Computed values

trigonal titanium niobium vanadium nitride (Ti2Nb2VN5) [P3m1, no. 156]; r2SCAN; formation energy: -1.41 eV atom⁻¹
GaPOSe2S [P1]; MACE-MPA-0 (machine-learned potential); formation energy: -0.74 eV atom⁻¹
LaIrGe2Si [I4mm]; MS0; mean density of states in a window of roughly ±0.2 eV centred on E_F: 0.315 states/eV per atom
Ca4Sc4Ga2O13 [I-42m]; r2SCAN; highest Gamma-point phonon wavenumber of the calculated cell: 716.5 cm-1; ΔE_mix vs. I-43m Ca4Sc6O13 and I-43m Ca4Ga6O13: 3.249 meV per atom
Mg4SnS5 [Immm]; HSE06; calculated energy gap: 1.34 eV
hexagonal niobium nickel germanide (NbNi6Ge) [P-6m2, no. 187]; SCAN+rVV10; mean density of states in a window of roughly ±0.2 eV centred on E_F: 0.410 states/eV per atom
gallium(III) arsenide, +4.5% uniaxial strain along [001], other dimensions held; BLYP; ΔE vs. the undeformed cell: 12.66 meV per atom; uniaxial stress (+ tensile, − compressive): 3.476 GPa
Zn4SSe2Te [I-42m], -2% uniaxial strain along [001]; r2SCAN (remark: without LO-TO splitting); maximum zone-center phonon frequency (no LO-TO splitting): 295 cm-1